compound & space group & system & theory & remark & result & measured \\
\hline
ScNbMnFe & P-43m & - & TM & doubtful: it includes the strain energy of another functional's geometry & formation energy per atom -0.06 eV/atom & - \\
Ta$_3$W$_3$Ti$_2$ & Immm & at a pressure of 4 GPa & hybrid DFT (HSE06) & - & theoretical bandgap energy 0.00 eV & - \\
Ti5Al2C3 & R-3m & +2% biaxial strain in the (11-20) plane, other dimensions held & DFT (PBEsol) & - & density of states N(E) averaged over approximately E$_F$ ± 0.2 eV 0.341 states/eV per atom; strain-induced change in total energy 11.89 meV/atom; avg. in-plane stress (+ = tension) 7.082 GPa & - \\
In$_3$Ga$_3$P$_5$As & P3m1 & +1% strain applied along the [1-100] axis & DFT (r2SCAN) & - & average lateral strain -0.242 % & - \\
Li2CaPH & Cmcm & on the lattice of Li2SrPH & hybrid DFT (HSE06) & - & theoretical lowest direct bandgap 2.102 eV & - \\
Ga3SbAs2 & I-4m2 & - & PBEsol+D3 & - & lowest q = 0 optical phonon frequency ν$_{opt}$ (minus sign if imaginary) 55.37 cm-1 & - \\
Zr$_2$CoSb & P2$_1$/m & - & DFT (r2SCAN) & - & incompressibility 125 GPa & - \\
Hf$_6$PtSn & P-3 & (0001)-plane biaxial strain: +3% & DFT (r2SCAN) & - & ε$_{zz}$ (z normal to the (0001) plane) -2.429 % & - \\
CrAu$_2$ & Pnma & - & DFT (r2SCAN) & not the ground state & incompressibility 125 GPa & - \\
V$_2$CoIrSi$_2$ & P-4m2 & +2% strain applied along the [110] axis & HLE16 & doubtful: the gap is so narrow that the bands may be crossed or inverted & theoretical bandgap energy 0.03 eV & - \\
Na$_2$PuCl$_6$ & C2/m & - & hybrid DFT (HSE06) & doubtful & conduction-band effective mass 7.46 m0 & - \\
WFe$_3$Si$_2$ & P4/mmm & at a pressure of 12 GPa & DFT (r2SCAN) & - & density of states N(E) averaged over approximately E$_F$ ± 0.2 eV 0.380 states/eV per atom & - \\
Y$_2$PdMn$_3$Ga$_4$ & P-4m2 & - & PET-OMat-S (machine-learned potential) & - & elastic tensor component C$_{44}$ 36.88 GPa; ν (Hill average) 0.310; longitudinal acoustic velocity (polycrystalline average) 3.713 km/s; transverse sound velocity v$_t$ of the polycrystalline aggregate 1.950 km/s; elastic-constant Debye temperature T$_D$ 246.4 K & - \\
Nb & Cccm & - & OFR2 & - & theoretical bandgap energy 0.00 eV & Nb (Im-3m): band gap = 0 eV (a metal, no gap) \\
In$_4$Al$_3$Sb$_7$ & R3m & 14% unlike-species pairs, R3m ordering & hybrid DFT (HSE06) & - & formation energy per atom -0.23 eV/atom & - \\
ordered Mg$_{0.2}$Hg$_{0.8}$S & P3m1 & uniaxially strained by -3% along [1-100], zero transverse strain & MACE-MPA-0 (machine-learned potential) & - & strain-induced change in total energy 5.207 meV/atom; uniaxial stress (tension positive) -2.122 GPa & - \\
TiCr$_2$AlC$_2$ & P6$_3$/mmc & - & rVV10 & - & net magnetization 0.24 μB per atom & - \\
ZrTaAu8 & P4/m & - & MACE-MPA-0 (machine-learned potential) & - & elastic tensor component C$_{44}$ 43.20 GPa; ν (Hill average) 0.399; longitudinal acoustic velocity (polycrystalline average) 3.431 km/s; transverse sound velocity v$_t$ of the polycrystalline aggregate 1.410 km/s; elastic-constant Debye temperature T$_D$ 181.4 K & - \\
Ga2ScAl3N4P2 & Cm & - & hybrid DFT (HSE06) & - & theoretical lowest direct bandgap 0.803 eV & - \\
Ca$_2$Ag$_5$Al$_2$ & P4/mmm & - & DFT (PBEsol) & - & mean atomic volume 20.2 A^3/atom & - \\
Hf$_3$TaC$_2$N$_2$ & R-3m & - & DFT (PBEsol) & - & density of states N(E) averaged over approximately E$_F$ ± 0.2 eV 0.273 states/eV per atom & - \\
Mo3ReS8 & P-6m2 & - & DFT-LDA & doubtful: it includes the strain energy of another functional's geometry & formation energy per atom -0.93 eV/atom & - \\
FeRuAg$_2$O$_8$ & I-4 & - & DFT-LDA & - & net magnetization 0.10 μB per atom & - \\
GaAl$_4$N$_2$P$_3$ & I-4m2 & - & hybrid DFT (HSE06) & doubtful: it includes the strain energy of another functional's geometry & formation energy per atom -0.73 eV/atom & - \\